Computed values

| Compound | Space group | System | Method | Remark | Result |
|---|---|---|---|---|---|
| Cs$_{2}$AgAlCl$_{6}$ | No. 225 | neutral missing Ag atom, 40-atom host supercell | DFT-r2SCAN | - | M$_{tot}$ per cell 0.999 μ_B; maximum atom-resolved spin moment 0.145 μ_B |
| Al$_{2}$Sc$_{5}$N$_{7}$ | No. 119 | C dopant on a N site (site 3 of 4), C doping level: 7.14% | DFT-PBEsol | - | M$_{tot}$ per cell 1 μ_B; maximum atom-resolved spin moment 0.344 μ_B |
| LuBi2O4Cl | P4/mmm | Ti substituting for Bi, 25% Ti | SCAN | - | M$_{tot}$ per cell 1 μ_B; maximum atom-resolved spin moment 0.764 μ_B |
| ScInN$_{2}$ | No. 59 | neutral missing N atom (next to 4 In and 2 Sc), 32-atom host supercell | DFT (LDA) | doubtful | M$_{tot}$ per cell 0.000 μ_B; maximum atom-resolved spin moment 0.000 μ_B |
| wurtzite GaN | P63mc | Zn substituting for Ga, 25% Zn | DFT-PBE | doubtful | M$_{tot}$ per cell 0.222 μ_B; maximum atom-resolved spin moment 0.112 μ_B |
| calcite-type CrBO$_{3}$ | - | neutral missing Cr atom, 40-atom host supercell | DFT-PBEsol | - | M$_{tot}$ per cell 18 μ_B; maximum atom-resolved spin moment 2.712 μ_B |
| CrTaO$_{4}$ | No. 65 | Sn dopant on a Ta site, -3% (001) epitaxial strain ({001} in tetragonal indexing), dopant fraction 1/4 | DFT-PBE | - | M$_{tot}$ per cell 11 μ_B; maximum atom-resolved spin moment 2.613 μ_B |
| W$_{2}$S$_{3}$Se | No. 164 | F dopant on a S site (site 2 of 3), F doping level: 5.56% | DFT (LDA) | doubtful | M$_{tot}$ per cell 0.247 μ_B; maximum atom-resolved spin moment 0.052 μ_B |
| Al$_{2}$PAs | No. 160 | Pb dopant on an Al site (next to 3 As and 1 P), -1% biaxial strain in the (0001) plane (cubic {111}), 1 in 14 substituted | DFT (LDA) | doubtful | M$_{tot}$ per cell 0.374 μ_B; maximum atom-resolved spin moment 0.038 μ_B |
| NiAs-type CrTe | - | I dopant on a Te site, I doping level: 16.7% | DFT-HSE06 | - | M$_{tot}$ per cell 25 μ_B; maximum atom-resolved spin moment 3.951 μ_B |
| SiC | Cmc21 | In substituting for Si (site 2 of 2), under +2% of biaxial strain in the (11-20) plane, 25% In | DFT-PBEsol | doubtful | M$_{tot}$ per cell 0.157 μ_B; maximum atom-resolved spin moment 0.043 μ_B |
| TlPF$_{6}$ | No. 166 | Pb dopant on a Tl site, (0001) biaxial strain ε$_{∥}$ = -1% (ordered-cell indexing), 1 of 4 sublattice sites | DFT-PBEsol | - | M$_{tot}$ per cell 1 μ_B; maximum atom-resolved spin moment 0.200 μ_B |
| In$_{4}$Sb$_{3}$As | No. 215 | neutral As antisite on the In site, 32-atom host supercell | DFT-r2SCAN | doubtful | M$_{tot}$ per cell 0.000 μ_B |
| Na$_{2}$GeO$_{3}$ | No. 8 | Sb dopant on a Ge site, site fraction 1/6 | DFT-PBEsol | - | M$_{tot}$ per cell 0.999 μ_B; maximum atom-resolved spin moment 0.176 μ_B |
| willemite-II Si$_{3}$N$_{4}$ | - | neutral missing Si atom, 28-atom host supercell | PBE+D4 | - | M$_{tot}$ per cell 4 μ_B; maximum atom-resolved spin moment 0.444 μ_B |
| WZ InP | - | neutral missing In atom, 36-atom host supercell | revPBE | doubtful: the moment doesn't fit the electron count, so bands are partly filled on this k-mesh | M$_{tot}$ per cell 1.5 μ_B; maximum atom-resolved spin moment 0.494 μ_B |